Simulation summary

DFT (PBEsol) run on ZrTiMn₄ [No. 216] finished: energy of formation = -0.26 eV per atom
MS0 run on SiC₂As₄ [No. 224] finished: energy of formation = 1.87 eV per atom
PET-OMat-S+D3(BJ) (machine-learned potential) run on SiBiTe3 [R-3] finished: energy of formation = -0.15 eV per atom
r²SCAN+rVV10 run on Ru₂Pd₄NiPtGe₄ [No. 121] finished: energy of formation = -0.29 eV per atom
DFT-LDA run on KAgRbIrH6 [F-43m] finished: energy of formation = -0.17 eV per atom
PET-OMat-S+D3(BJ) (machine-learned potential) run on Sc₄Y₃N₇ [No. 71] finished: energy of formation = -1.99 eV per atom
LAK run on LiIn₂SbTe₂ [No. 119] finished: energy of formation = -0.63 eV per atom
vdW-DF2 run on BaCu2Ga2 [I4/mmm] finished: energy of formation = -0.29 eV per atom